First-principles data

According to r2SCAN+U and HSE06, FeGaF6 [R-3] has a vibrational frequency with the highest IR intensity of 534 cm^-1, an intensity of the strongest IR band of 985 km/mol, a total integrated IR intensity of 2795 km/mol and a maximum polar-mode LO frequency ωLO of 669 cm^-1.